1. Cu (Fm-3m), Mg-Cl pair (Mg on Cu's site and Cl on Cu's site), 108-site supercell: PBEsol on rescaled r2SCAN geometries (remark: not checked against measurements; only an order of magnitude, with no vibrational entropy) log10 of the equilibrium pairing constant (the pairs' concentration over the product of the lone atoms', all per host atom, in dilute solution at 100 °C) 4.0, log10 of the equilibrium pairing constant (the pairs' concentration over the product of the lone atoms', all per host atom, in dilute solution at 400 °C) 2.7